Within PBE+D3(BJ), AlBN$_{2}$ [Pmc2$_{1}$, orthorhombic] is found to have a hole effective mass m$_{h}$* harmonically averaged over directions of 0.908 m₀.